Crystal  System  Method  Remark  Result
isolated neutral Cr–W atom pair  lowest-energy electronic solution found, head-on encounter, energy as E_CM  scalar-relativistic CCSD(T)  not checked against measurements; lacks spin-orbit coupling, which matters here  distance of closest approach (at 3 eV) 1.491 Å
an isolated pair of neutral Rb and Zr atoms  lowest electronic state found, head-on collision, by centre-of-mass energy  scalar-relativistic PBE0  not checked against measurements  distance of closest approach (at 1 eV) 2.335 Å; distance of closest approach (at 3 eV) 2.086 Å; distance of closest approach (at 10 eV) 1.787 Å; distance of closest approach (at 30 eV) 1.499 Å; distance of closest approach (at 100 eV) 1.180 Å; distance of closest approach (at 300 eV) 0.903 Å
an isolated pair of neutral Cd and In atoms  lowest electronic state found, head-on collision, by centre-of-mass energy  scalar-relativistic ωB97M-V  not checked against measurements  distance of closest approach (at 1 eV) 2.311 Å; distance of closest approach (at 3 eV) 2.081 Å; distance of closest approach (at 10 eV) 1.793 Å; distance of closest approach (at 30 eV) 1.524 Å; distance of closest approach (at 100 eV) 1.238 Å; distance of closest approach (at 300 eV) 0.976 Å
isolated neutral Mo–Pt atom pair  lowest-energy electronic solution found, head-on encounter, energy as E_CM  scalar-relativistic PBE0  not checked against measurements  distance of closest approach (at 300 eV) 0.959 Å; distance of closest approach (at 1000 eV) 0.727 Å; distance of closest approach (at 3000 eV) 0.533 Å
isolated neutral B–Bi atom pair  lowest-energy electronic solution found, head-on encounter, energy as E_CM  scalar-relativistic PBE0  not checked against measurements; lacks spin-orbit coupling, which matters here  distance of closest approach (at 1 eV) 1.646 Å; distance of closest approach (at 3 eV) 1.550 Å; distance of closest approach (at 10 eV) 1.373 Å; distance of closest approach (at 30 eV) 1.150 Å; distance of closest approach (at 100 eV) 0.881 Å
isolated neutral Mg–Se atom pair  lowest-energy electronic solution found, head-on encounter, energy as E_CM  scalar-relativistic ωB97M-V  not checked against measurements  distance of closest approach (at 1 eV) 1.786 Å; distance of closest approach (at 3 eV) 1.680 Å; distance of closest approach (at 10 eV) 1.477 Å; distance of closest approach (at 30 eV) 1.211 Å; distance of closest approach (at 100 eV) 0.911 Å; distance of closest approach (at 300 eV) 0.689 Å
isolated neutral I–Au atom pair  lowest-energy electronic solution found, head-on encounter, energy as E_CM  scalar-relativistic ωB97M-V  not checked against measurements  distance of closest approach (at 1 eV) 1.998 Å; distance of closest approach (at 3 eV) 1.915 Å; distance of closest approach (at 10 eV) 1.752 Å; distance of closest approach (at 30 eV) 1.541 Å; distance of closest approach (at 100 eV) 1.276 Å; distance of closest approach (at 300 eV) 1.033 Å
isolated neutral F–Ba atom pair  lowest-energy electronic solution found, head-on encounter, energy as E_CM  scalar-relativistic LDA  not checked against measurements  distance of closest approach (at 1 eV) 1.479 Å; distance of closest approach (at 3 eV) 1.433 Å; distance of closest approach (at 10 eV) 1.318 Å; distance of closest approach (at 30 eV) 1.151 Å; distance of closest approach (at 100 eV) 0.935 Å; distance of closest approach (at 300 eV) 0.723 Å
an isolated pair of neutral Fe and Lu atoms  lowest electronic state found, head-on collision, by centre-of-mass energy  scalar-relativistic MP2  not checked against measurements  distance of closest approach (at 100 eV) 1.022 Å; distance of closest approach (at 300 eV) 0.830 Å
isolated neutral B–Ga atom pair  lowest-energy electronic solution found, head-on encounter, energy as E_CM  scalar-relativistic ωB97M-V  not checked against measurements  distance of closest approach (at 1000 eV) 0.3324 Å; distance of closest approach (at 3000 eV) 0.2029 Å
isolated neutral Kr–Ir atom pair  lowest-energy electronic solution found, head-on encounter, energy as E_CM  scalar-relativistic r²SCAN  not checked against measurements; lacks spin-orbit coupling, which matters here  distance of closest approach (at 1 eV) 2.171 Å; distance of closest approach (at 3 eV) 1.930 Å; distance of closest approach (at 10 eV) 1.690 Å; distance of closest approach (at 30 eV) 1.448 Å; distance of closest approach (at 100 eV) 1.178 Å
isolated neutral Ne–Ba atom pair  lowest-energy electronic solution found, head-on encounter, energy as E_CM  scalar-relativistic PBE0  not checked against measurements; the basis may hold a barely bound electron too tightly  distance of closest approach (at 3000 eV) 0.3398 Å